{"compound": "bcc Nb Σ57 (558)[1-10] symmetric tilt grain boundary", "method": "r2SCAN", "remark": "not checked against measurements; may depend on the cell's size", "ideal work of separation referenced to relaxed pristine surfaces [J/m²]": 4.30}
{"compound": "hydroxylated (0001) face of hexagonal-phase La2O3 in a rearranged configuration with OH, after adsorbing 1.7 molecules of HCl per square nanometer", "system": "periodic surface cell, 1.20 nm² in area", "method": "r²SCAN+rVV10", "remark": "a rebuilt layer, which a real surface needn't reach", "mean Bader charge before modification of surface La bonded to 1 Cl of the added atoms [e]": 2.12, "mean QTAIM (Bader) atomic charge of surface La in the modified surface, 1 added Cl attached [e]": 2.16, "mean La–O back-bond length before modification, for back bonds that stay intact, surface La bonded to 1 of the added Cl [Å]": 2.497, "mean interatomic distance along intact La–O back bonds in the modified surface, for surface La binding 1 added Cl [Å]": 2.505}
{"compound": "the gas-phase reaction SnF2Cl2 → SnF2Cl + Cl", "method": "ωB97M(2)//PBE0-D3(BJ)", "bond strength as the dissociation enthalpy at T = 298 K [kJ/mol]": 352.2}
{"compound": "the reaction CH3C(O)O* + O* → CH2C(O)O* + OH* on Ru(10-15)", "method": "harmonic transition-state theory on rev-vdW-DF2", "remark": "this method missed its lab check on barriers; the barrier may be too low, as DFT didn't follow the whole path", "log10(k_f/s⁻¹) at 200 °C, per site at unit coverages": -6.5, "log10(k_f/s⁻¹) at 300 °C, per site at unit coverages": -3.3, "log10(k_f/s⁻¹) at 400 °C, per site at unit coverages": -1.1, "common logarithm of the rate constant of the back reaction in s⁻¹ per site, at 300 °C and unit coverages": 2.4}
{"compound": "a-InGaZnO4 obtained at a quenching rate of 270 K ps⁻¹", "system": "In atom (bonded to 5 O at 2.06 to 2.25 Å), quenched structure 5, no defects", "method": "r2SCAN", "remark": "such values missed their lab check, which had only other elements; a learned potential made the glass", "C_Q(¹¹⁵In) [MHz]": 189, "EFG asymmetry parameter η": 0.73}
{"compound": "gas-phase reaction MoCl4(PMe3)2 + H2 → MoHCl3(PMe3)2 + HCl", "method": "transition-state theory on r²SCAN-D4//PBE0-D3(BJ)", "remark": "not checked against measurements; oxidative addition wasn't searched", "common logarithm of the pseudo-unimolecular rate constant in s⁻¹ at 200 °C with the co-reactant at 100 Pa": -8.9, "common logarithm of the pseudo-unimolecular rate constant in s⁻¹ at 300 °C with the co-reactant at 100 Pa": -6.7, "common logarithm of the pseudo-unimolecular rate constant in s⁻¹ at 400 °C with the co-reactant at 100 Pa": -5.1}
{"compound": "single gas-phase pair of neutral Tc and Os atoms", "system": "lowest-energy electronic solution found, head-on encounter, energy as E_CM", "method": "scalar-relativistic Hartree-Fock", "remark": "not checked against measurements; lacks spin-orbit coupling, which matters here", "distance of closest approach r_0 at E = 10 eV [Å]": 1.665, "distance of closest approach r_0 at E = 30 eV [Å]": 1.412, "distance of closest approach r_0 at E = 100 eV [Å]": 1.170}
{"compound": "monolayer ZrSe2 on monolayer GaSe in antiparallel AbbA CbA stacking", "system": "stacking listed bottom to top, anions in uppercase, layers strained to a common in-plane lattice constant", "method": "rev-vdW-DF2", "remark": "not checked against measurements; sensitive to the choice of valence shells", "energy difference from the AbbA BaC stacking order [meV per unit cell]": -23.11, "interlayer distance between facing atomic planes [Å]": 3.040}
{"compound": "wurtzite AlN", "space_group": "P63mc", "system": "Pb on Al's site", "method": "HSE06", "remark": "spin-orbit coupling matters here, and is left out; a charge may not be stable; the host's gap may be too narrow; this method missed its lab check", "(0/+1) defect level above the top of the valence band [eV]": 3.48, "(0/+1) defect level below the bottom of the conduction band [eV]": 2.12, "(−1/0) defect level above the top of the valence band [eV]": 3.62, "(−1/0) defect level below the bottom of the conduction band [eV]": 1.98}
{"compound": "zincblende CdS", "system": "Al_{i}, using elemental reference phases for the atomic chemical potentials", "method": "rev-vdW-DF2 with HSE06 band edges", "remark": "a lower state may be missing; an unsure finite-size correction; not checked against measurements", "formation energy ΔE_f with the Fermi level at the center of the bandgap [eV]": -0.23, "thermodynamically stable charge state at E_F = E_VBM + E_g/2 [e]": 3}
{"compound": "gas-phase dissociative electron attachment e⁻ + GeCl3(NEt2) → GeCl2(NEt2) + Cl⁻", "method": "B2GP-PLYP-D3(BJ)//ωB97X-D3(BJ)", "remark": "not checked against measurements", "0 K thermochemical limit for the reaction [eV]": 0.23}
{"compound": "α-quartz SiO2(0001) with 9.7 geminal silanols per nm²", "system": "etch step (*O)2Si(OH)2 + H2O(g) → (*O)Si(OH)3 + *OH (H2O breaking the Si-O back bond, with a neighbouring group of the surface as the proton's relay), 1.44 nm² cell", "method": "r²SCAN+rVV10", "newly formed Si–O bond distance in the product state [Å]": 1.65, "length of the new O-H bond in the product (shorter of two) [Å]": 0.97, "length of the new O-H bond in the product (longer of two) [Å]": 0.98}
{"compound": "Mo_5/β-Si3N4(0001) (bare surface)", "system": "lowest-energy geometry found, no chemical reaction with the support", "method": "r²SCAN+rVV10", "remark": "this method missed its lab check; an atom lies within the surface; the surface is metastable, as it has a lower form; the flat form isn't level", "adatom detachment energy (one atom, final state an isolated adatom) [eV]": -0.46}
{"compound": "hydroxylated α-Al2O3(0001) with 15.3 bridging OH/nm²", "system": "reaction O-H* + Al(OiPr)3 → O-Al(OiPr)2* + iPrOH (first ligand exchange), slab model with a 1.37 nm² lateral cell", "method": "ωB97M-V//r²SCAN+rVV10", "remark": "r2SCAN+rVV10 missed its lab check on barriers", "energy barrier measured from the adsorbed state [eV]": 0.46, "transition-state energy relative to the separated reactants [eV]": -2.62}
{"compound": "bare Mo(110)", "system": "ordered monolayer of the thiol C11H22S (R-SH → RS* + ½ H2, R = undec-10-enyl), 4.77 molecules per nm², 1 per cell", "method": "rev-vdW-DF2", "remark": "this kind of calculation missed its lab check; such changes were mostly too negative", "work function difference (coated minus uncoated) [eV]": -1.70}
{"compound": "wurtzite GaN alloyed with Mg and Zr at 25% and 25% of the cation sites, respectively", "system": "fully relaxed, single Ga24Mg12Zr12N48 SQS", "method": "PBEsol", "remark": "not checked against measurements", "kt2 (electromechanical coupling) [%]": 25.0}